Calculated properties

harmonic transition-state theory on optB88-vdW//rev-vdW-DF2 predicts that the reaction MoI4* → MoI3* + I* on Mo(110) precovered with 10.7 Si per nm² (1.12 nm² cell) (remark: the same calculation in rev-vdW-DF2 missed its lab check on clean surfaces' barriers; may be too fast, as any rise to the separated fragments isn't counted) has a log10 γ at 300 °C, γ = reaction probability per gas-surface collision of 0.0.
harmonic transition-state theory on RPBE//rev-vdW-DF2 gives the reaction CH3OH* → CH2OH* + H* on Ru(10-15) precovered with 2.2 tmm per nm² (1.35 nm² cell, tmm: trimethylenemethane) (remark: the layer has a lower arrangement that the search missed; the barrier may be far too high, as the path may not begin at the reactant's lowest pose; counts from the reactant's rearranged layer; the top may be too high, as its layer is in a higher form than the reactant's; the search may have missed a lower arrangement of the layer; any barrier to entering the layer is left out) a log10(reaction probability per collision from the gas) at 300 °C, site blocking by the layer ignored of -7.8.